We ran r2SCAN+rVV10 on the reaction C6H15Si* + H2O → C6H16OSi + H* at a full inhibitor layer of butyl(dimethylamino)dimethylsilane (bound by SiMe2(nBu)(NMe2) + H* → SiC6H15* + C2H7N; 2.5 per nm²) on amorphous HfO2 with 6.7 OH per nm² (1.19 nm² cell) (remark: this method missed its lab check on layers' densities and losses; one patch of a glass that a learned potential made) and found that its reaction energy (from the separated reactants to the adsorbed products) is -0.20 eV.